First-principles data

amorphous SiO2 of low density by r2SCAN+rVV10 (remark: the glass is a bond-switching model) -> mass density 1.97 g cm⁻³